DFT results

r2SCAN+U predicts that tetragonal CuCoFeF6 [P4_2nm] has an occupation n_3d per Cu atom of 9.2, a centroid of the occupied Cu 3d PDOS (E_VBM = 0) of -2.38 eV, an occupation n_3d per Co atom of 7.1, a centroid of the occupied Co 3d PDOS (E_VBM = 0) of -3.41 eV, an occupation n_3d per Fe atom of 6.0 and a centroid of the occupied Fe 3d PDOS (E_VBM = 0) of -3.90 eV.
r2SCAN meta-GGA gives cubic TiPtZn2 [F-43m] an occupation n_3d per Ti atom of 3.2, an occupied Ti 3d band center relative to the Fermi level of -1.91 eV, an occupation n_5d per Pt atom of 9.1, an occupied Pt 5d band center relative to the Fermi level of -3.87 eV, an occupation n_3d per Zn atom of 10 and an occupied Zn 3d band center relative to the Fermi level of -7.52 eV.
r2SCAN+rVV10 predicts that cubic Na8SiSb4 [Fd-3m] has an occupation n_3p per Si atom of 2.7, an occupation n_5s per Sb atom of 1.7, a centroid of the occupied Sb 5s PDOS (E_VBM = 0) of -8.18 eV, an occupation n_5p per Sb atom of 4.4 and a centroid of the occupied Sb 5p PDOS (E_VBM = 0) of -1.25 eV.
r2SCAN+rVV10 predicts that C9H13ClN2O2 [P-1] has an occupation n_2p per N atom of 3.6, a centroid of the occupied N 2p PDOS (E_VBM = 0) of -6.30 eV, an occupation n_3p per Cl atom of 5.7 and a centroid of the occupied Cl 3p PDOS (E_VBM = 0) of -1.85 eV.
r2SCAN meta-GGA gives orthorhombic SrCaZn3 [Cmcm] an occupation n_3d per Zn atom of 10 and an occupied Zn 3d band center relative to the Fermi level of -7.35 eV.
r2SCAN meta-GGA predicts that orthorhombic SrAgGa2Si [Imm2] has an occupation n_4d per Ag atom of 9.8, an occupied Ag 4d band center relative to the Fermi level of -5.47 eV, an occupation n_4s per Ga atom of 1.2, an occupied Ga 4s band center relative to the Fermi level of -6.90 eV, an occupation n_4p per Ga atom of 2.4 and an occupied Ga 4p band center relative to the Fermi level of -3.39 eV.
r2SCAN+rVV10 predicts that orthorhombic Cs8Sb2Se [Immm] has an occupation n_4p per Se atom of 5.4 and a centroid of the occupied Se 4p PDOS (E_VBM = 0) of -1.90 eV.
r2SCAN+U predicts that triclinic Mn4O7 [P-1] has an occupation n_3d per Mn atom of 4.8, a centroid of the occupied Mn 3d PDOS (E_VBM = 0) of -4.78 eV, an occupation n_2p per O atom of 5.0 and a centroid of the occupied O 2p PDOS (E_VBM = 0) of -4.30 eV.
r2SCAN meta-GGA predicts that monoclinic La4CoRu [P2_1/c] has an occupation n_4d per Ru atom of 7.4 and an occupied Ru 4d band center relative to the Fermi level of -2.04 eV.
r2SCAN meta-GGA predicts that tetragonal Mn5B2P [I4/mcm] has an occupation n_3d per Mn atom of 5.9, an occupied Mn 3d band center relative to the Fermi level of -2.37 eV, an occupation n_2p per B atom of 2.7, an occupied B 2p band center relative to the Fermi level of -4.57 eV, an occupation n_3p per P atom of 3.8 and an occupied P 3p band center relative to the Fermi level of -5.57 eV.
r2SCAN meta-GGA predicts that orthorhombic PbSO3 (lead sulfite) [Pnma] has an occupation n_6s per Pb atom of 1.9, a centroid of the occupied Pb 6s PDOS (E_VBM = 0) of -5.67 eV, an occupation n_6p per Pb atom of 0.9, a centroid of the occupied Pb 6p PDOS (E_VBM = 0) of -3.82 eV, an occupation n_3p per S atom of 2.1 and a centroid of the occupied S 3p PDOS (E_VBM = 0) of -5.44 eV.
r2SCAN meta-GGA gives La4In3Si [Pmm2] an occupation n_5p per In atom of 2.2, an occupied In 5p band center relative to the Fermi level of -1.45 eV, an occupation n_3p per Si atom of 3.0 and an occupied Si 3p band center relative to the Fermi level of -1.93 eV.